DFT results

beta-Ga₂O₃ (010) (clean surface), Ga atom (in C2H6Ga; bonded to 2 C, and to 2 O of the surface) of reacted GaMe3 (split into C2H6Ga (on O) and CH3 (on Ga)), θ = 0.73 nm⁻² / r²SCAN+rVV10 (remark: the surface is metastable, as it has a lower form; other products may be lower) / shortest bond length Ga-C: 1.94 Å / longest bond length Ga-C: 1.97 Å / shortest bond length Ga-O (to the surface): 1.92 Å / longest bond length Ga-O (to the surface): 2.00 Å / height above the adsorbate-free surface's top heavy atom: 1.5 Å